the reaction CH2C(CH2)CH2O* → CH2C(CH)CH2O* + H* on Ru(10-15)
functional: rev-vdW-DF2
remark: this method missed its lab check
ETS − EIS, with the adsorbed reactant as initial state: 0.64 eV

reaction Rh(EtCp)(CO)2* → Rh(EtCp)(CO)* + CO* on Rh(111)
functional: optB88-vdW//rev-vdW-DF2
remark: the same calculation in rev-vdW-DF2 missed its lab check; it probably has a faster way to split
ETS − EIS, with the adsorbed reactant as initial state: 0.04 eV
apparent activation energy relative to the gas-phase reactant: -3.37 eV